DFT results

[PW91] Al₃Co₄Fe [P4/mmm, No. 123], +3% equibiaxial strain in (100), other strain components zero: net magnetic moment = 0.67 μB/atom
[PBE] NiIn [P3m1], on the lattice of AgIn: net magnetic moment = 0.12 μB/atom
[r²SCAN] CoCu [Pm3̄m, No. 221]: net magnetic moment = 0.89 μB/atom
[PBE] CdMnO₂ [C2/m, No. 12], uniaxially strained by -0.8% along [100]: net magnetic moment = 0.00 μB/atom
[PBE+U] Eu2Ru3Ge2Si3 [Ibam]: net magnetic moment = 0.00 μB/atom
[PW91] dicobalt germanide [Pnma, No. 62]: net magnetic moment = 0.30 μB/atom
[PBE] H₂NiO₅S [C2/c, No. 15], +2% strain along [001], no Poisson relaxation: net magnetic moment = 0.22 μB/atom
[AM05] inverse spinel ferrosoferric oxide: net magnetic moment = 0.57 μB/atom; vs experiment: saturation moment per atom 0.586 μB (approximate)
[LAK] spinel iron thiochromite [Fd3̄m, No. 227], P = 2.5 GPa: net magnetic moment = 0.29 μB/atom; vs experiment: FeCr2S4 (spinel, Fd-3m) at ambient pressure: saturation moment per atom 0.227 μB
[PBE] As₆CoGe₆Ni [P2₁, No. 4]: net magnetic moment = 0.00 μB/atom
[PBEsol] Co₄N₄Os [P4̄3m, No. 215], in the Mg₄OsN₄ lattice (remark: doubtful): net magnetic moment = 0.82 μB/atom
[revPBE] O₄TiV [Cmmm, No. 65], in the GeTiO₄ lattice: net magnetic moment = 0.17 μB/atom